DFT results

potassium nickel bromide (K₂NiBr₅) (space group I4mm, no. 107) / hybrid DFT (HSE06) / formation energy: -1.26 eV/atom
Zr3Ir2RhAl3 (space group P-62m) / DFT (PBEsol) / formation energy: -0.91 eV/atom
intermetallic AuZn₂Ga (space group R3m, no. 160) / PET-OMAD-S (machine-learned potential) / formation energy: -0.08 eV/atom
magnesium sodium tin sulfide (MgNa₂SnS₄) (space group I4̄, no. 82) / PET-OMat-S (machine-learned potential) / formation energy: -1.00 eV/atom